Computed values

PBE predicts that rhombohedral B2CdO6Zr (R-3) (+2% biaxial strain parallel to (0001)) has a theoretical direct gap Eg,dir of 4.087 eV. HSEsol gives trigonal ordered In0.75Ga0.25N (P3m1) a theoretical direct gap Eg,dir of 0.805 eV.